rev-vdW-DF2 gives MoH2(cyclo[C(CH2CH2)CHCHCHCH])(EtCp) adsorbed on Mo(110) a longest C-C bond length in the adsorbate of 1.55 Å.

rev-vdW-DF2 predicts that SiCl3N(C(CH3)(NCH(CH3)2))(CH(CH3)2) adsorbed on Co/Si-terminated CoSi2(110) (remark: a lower, chelated state may have been missed) has a longest C-C bond length in the adsorbate of 1.53 Å, a maximum C–N bond distance in the adsorbate of 1.51 Å, a N–Si bond distance in the adsorbate of 1.72 Å and a maximum Si–Cl bond distance in the adsorbate of 2.09 Å.

rev-vdW-DF2 predicts that Al(dmap)I2 adsorbed on Al/Ni-terminated NiAl(110) (dmap: 1-dimethylamino-2-propoxide) (remark: a bond is so stretched that an adsorbate may be little more than its pieces; some starts fell apart, so it may be short-lived) has a longest C-C bond length in the adsorbate of 1.54 Å, an Al–O bond distance in the adsorbate of 1.83 Å, a C–O bond distance in the adsorbate of 1.45 Å, a maximum C–N bond distance in the adsorbate of 1.49 Å and an Al–I bond distance in the adsorbate of 2.55 Å.

rev-vdW-DF2 gives cyclo[CH(SiH$_2$)CHCHCHCH] in the adsorbed state on the silicon-terminated (10-11) facet of the hexagonal polymorph of MoSi$_2$ a longest C-C bond length in the adsorbate of 1.55 Å.